Computed values

Calculations on an As atom (bonded to 3 H, and to Hf of the surface) of intact adsorbed AsH3 on fluorinated monoclinic HfO2(001), with 7.6 bridging F per nm² (coverage 0.95 per nm²) with HSE06 ΔSCF on r2SCAN+rVV10 geometries (remark: not checked against measurements; one of several forms of this termination; the surface is metastable, as it has a lower form) yield an As 3d5/2 CLS relative to As coordinated to 3 H in an isolated AsH3 molecule of 0.04 eV.